Calculated properties

| Crystal | Symmetry | Method | Energy of formation [eV/atom] |
|---|---|---|---|
| Zn₂Rb₂OS₂ | C2/m | HSE06 | -1.2 |
| InPd₂Au | I4/mmm | PBEsol | -0.4 |